DFT results

clean α-Al2O3(0001) surface, reaction Si2Cl6 → SiCl3* + SiCl3* (dissociative adsorption; SiCl3 = trichlorosilyl), 1.37 nm² cell
functional: HSE06-D3(BJ)//r²SCAN+rVV10
remark: not checked against measurements
adsorption energy before reaction (negative if bound): -1.30 eV
reaction energy (from the separated reactants to the product): -2.62 eV